Simulation summary

HSE06 predicts that the La<sub>Hf</sub>-v<sub>O</sub> associate in monoclinic HfO<sub>2</sub> (most stable configuration of each charge state) (remark: the supercell may bias an open shell's anisotropy; not checked against measurements) has a transition level above the valence band top at a hydrostatic volume change of -1.5% (0/-1) of 4.636 eV, a transition level above the valence band top at a hydrostatic volume change of +1.5% (0/-1) of 4.573 eV, a transition level above the valence band top at -2% biaxial strain in the (001) plane (0/-1) of 4.727 eV, a transition level above the valence band top at +2% biaxial strain in the (001) plane (0/-1) of 4.515 eV, a transition level above the valence band top at -1% strain under uniaxial stress along [100] (0/-1) of 4.639 eV and a transition level above the valence band top at +1% strain under uniaxial stress along [100] (0/-1) of 4.554 eV.